With r²SCAN ΔSCF on r²SCAN+rVV10 geometries, we obtain for a surface Ru atom (bonded to 2 H and 9 Ru, and to O of the adsorbate; level with the adsorbate-free surface's top heavy atom) beside intact adsorbed SO2 on Ru(0001), with a full layer of H in fcc hollows (coverage 0.99 per nm²) (remark: a bond of the surface opens) a core-level Ru 3d5/2 binding energy (from the Fermi level, calibrated to one measured line) of 279.98 eV, a core-level Ru 3d5/2 binding-energy shift (relative to the substrate's own line) of -0.02 eV, an initial-state part of the Ru 3d5/2 shift (relative to the substrate's own line) of 0.04 eV and a final-state (screening) part of the Ru 3d5/2 shift (relative to the substrate's own line) of -0.06 eV.